First-principles data

Compound, Symmetry, System, Functional, Result
C₁₆H₂₈CuN₂O₂, C2/c, -0.75% biaxial strain parallel to (100), HSE06+D3, maximum spin magnetic moment on a single atom 0.692 μB
Ti₃GaN₂, P6₃/mmc, -, r²SCAN, mean atomic volume 11.8 A^3/atom
V₂CrRh₅, Imm2, -, GGA-PBEsol, density of electronic states g(E) within roughly 0.4 eV on either side of the Fermi level 0.939 states/eV per atom; spin polarisation in the vicinity of the Fermi level -5.23 %; maximum spin magnetic moment on a single atom 1.232 μB; energy per atom referenced to the Amm2-ordered phase with 100% unlike pairs 8.334 meV per atom
C₄H₉PO₄S, Pc, uniaxial strain ∥ [001]: +2%, MACE-MPA-0+D3(BJ) (machine-learned potential), E(ε) − E(0) 0.190 meV per atom; longitudinal stress in uniaxial tension (+) or compression (−) 0.286 GPa